DFT results

r²SCAN predicts that the monoclinic Cu₂CdSiSe₂S₂(201) surface [C2, no. 5] (S termination above Si, from the bulk band edges) has an ionization energy of 5.36 eV.
r²SCAN+rVV10 predicts that the monoclinic KYGeS₄(101̄) surface [P2₁, no. 4] (Y termination above S, from the bulk band edges) has an ionization energy of 5.60 eV.
r²SCAN gives rhombohedral KCu₄As₂ [R3̄m, no. 166] a calculated VBM–CBM gap of 0.00 eV.
HSE gives the zincblende MgSe(211) surface (a half-occupied layer of MgSe termination above MgSe, from the bulk band edges) an E_vac − E_CBM of 3.81 eV.